Simulation summary

Formula & Space group & System & Method & Result \\
\hline
Pd8AuSn6 & R-3 & (10-11) surface, 12.4 Å film & HSE & density of states within about 0.2 eV of the Fermi level 0.344 states/eV per atom \\
Ag4Cu3Al & R3m & - & SG4 & density of states within about 0.2 eV of the Fermi level 0.294 states/eV per atom \\
ordered Hf$_{0.5}$Zr$_{0.5}$Ag(110) & P4mm, tetragonal & 12.1 Å film & rev-vdW-DF2 & density of states within about 0.2 eV of the Fermi level 0.713 states/eV per atom \\
YPt$_{2}$In & - & film with its surfaces parallel to the (010) planes, about 9 Å thick (on the ordered crystal's own axes), with Cd for the outermost In & v2-sregTM & density of states within about 0.2 eV of the Fermi level 0.528 states/eV per atom \\
MnIrCoAl & F-43m, cubic & - & GGA-PBEsol & density of states within about 0.2 eV of the Fermi level 0.522 states/eV per atom; mean Fermi velocity 1.602 10⁵ m/s; spin polarisation near the Fermi level 91.39 %; shear modulus (Hill average) 106.5 GPa; Young's modulus (Hill average) 277.0 GPa; elastic constant C11 314.8 GPa \\
SrPtGa & P-6m2, hexagonal & - & optB88-vdW & density of states within about 0.2 eV of the Fermi level 0.592 states/eV per atom; mean Fermi velocity 5.815 10⁵ m/s \\
RuRh$_{2}$Pt$_{6}$(010) & C2/m, monoclinic & 7.7 Å film & optPBE-vdW & density of states within about 0.2 eV of the Fermi level 1.623 states/eV per atom \\
Ni$_{2}$AuIn$_{4}$ & - & film with its surfaces parallel to the (10-11) planes, about 7 Å thick (on the ordered crystal's own axes), with Ag for the outermost In & r²SCAN & density of states within about 0.2 eV of the Fermi level 0.528 states/eV per atom \\